Simulation summary

Compound & Space group & Case & Method & Remark & Result \\
\hline
hydroxylated monoclinic HfO2(001), with 7.6 bridging OH per nm² & - & reaction O-H* + O-Ta(NMe2)4* → (O)2Ta(NMe2)3* + HNMe2 (later ligand exchange; following O-H* + Ta(NMe2)5 → O-Ta(NMe2)4* + HNMe2; the grafted Ta is bonded to two O and one OH of the surface), 1.06 nm² cell & rev-vdW-DF2//r²SCAN+rVV10 & not checked against measurements; other bonds change too & reaction energy to the separated products -0.24 eV; E_des of the gas-phase product 0.62 eV \\
α-quartz SiO2 & P3221 & Ga on Si's site next to interstitial Li, in its lowest form at each charge & r2SCAN & not checked against measurements & Ω_rel at q = 0 15.5 Å3; slope of the defect formation energy versus biaxial strain in the (001) plane (tensile positive) for charge state 0 -83 meV/%; strain derivative of the defect formation energy for uniaxial stress along [100] (tensile strain positive), charge state 0, minimum over defect orientations -47 meV/%; strain sensitivity of the defect formation energy under [100] uniaxial tensile stress, signed maximum over orientations (q = 0) -9 meV/% \\